First-principles data

The (10-1) surface of Zr3C2O (C2/m) (ending in Zr3C2O over Zr3C2O) was studied in r2SCAN, where its mean tensile surface stress (τ11 + τ22)/2 equals 2.7 N/m.
The (100) facet of MnNi2Al3 (P4/mmm, no. 123) (half a layer of MnNi2 termination above 3 Al) was studied in r2SCAN, where its mean tensile surface stress (τ11 + τ22)/2 equals 1.9 N/m.
Within r2SCAN, the (10-10) facet of UPdGa (P-62m, no. 189) (half a layer of UPdGa termination above Ga) is found to have a mean tensile surface stress (τ11 + τ22)/2 of 0.9 N/m.
Within r2SCAN+rVV10, the (001) facet of Y5SbTe5 (C2/m, no. 12) (half a layer of Te termination above YTe) is found to have a mean tensile surface stress (τ11 + τ22)/2 of 0.4 N/m.
Within r2SCAN, the (10-10) facet of La7Pt3 (P63mc, no. 186) (La termination above 2 La) is found to have a mean tensile surface stress (τ11 + τ22)/2 of 1.0 N/m.
The (100) surface of PbP7 (P21/c) (ending in P over P and Pb) was studied in r2SCAN, where its mean tensile surface stress (τ11 + τ22)/2 equals 0.7 N/m.
The (10-1) facet of Y2PdAu (P21/m, no. 11) (Pd termination above Y) was studied in r2SCAN, where its mean tensile surface stress (τ11 + τ22)/2 equals 0.0 N/m.
The (100) facet of ScMg2Ag (F-43m, no. 216) (half a layer of ScMg termination above MgAg) was studied in r2SCAN, where its mean tensile surface stress (τ11 + τ22)/2 equals 1.5 N/m.
Within r2SCAN+rVV10, the (-111) facet of C7H9Cl4Hg2NO (P-1, no. 2) (H termination above H and H) is found to have a mean tensile surface stress (τ11 + τ22)/2 of 0.1 N/m.
The (101) facet of YNi2Si (Pnma, no. 62) (Y termination above Y and Si) was studied in r2SCAN, where its mean tensile surface stress (τ11 + τ22)/2 equals 1.7 N/m.
The (13-1) surface of Ag2Cr2GeS6 (C2/m) (ending in 3 S over Ag2Cr2Ge) was studied in r2SCAN, where its mean tensile surface stress (τ11 + τ22)/2 equals 0.5 N/m.
The (001) facet of Sc2CoSi2 (C2/m, no. 12) (Sc termination above Si) was studied in r2SCAN, where its mean tensile surface stress (τ11 + τ22)/2 equals 1.7 N/m.
Within r2SCAN, the (001) facet of Ba3Cu2Ag4 (C2/m, no. 12) (Ag termination above Ba) is found to have a mean tensile surface stress (τ11 + τ22)/2 of 0.3 N/m.
The (103) facet of LaGe5 (Immm, no. 71) (LaGe5 termination above LaGe5) was studied in r2SCAN, where its mean tensile surface stress (τ11 + τ22)/2 equals 1.1 N/m.
The (10-11) facet of Ba5As3 (P63/mcm, no. 193) (Ba termination above As) was studied in r2SCAN+rVV10, where its mean tensile surface stress (τ11 + τ22)/2 equals 0.2 N/m.
The (210) surface of Ga4Sb3As (P-43m) (ending in half a plane of SbAs over Ga) was studied in r2SCAN+rVV10, where its mean tensile surface stress (τ11 + τ22)/2 equals 1.1 N/m.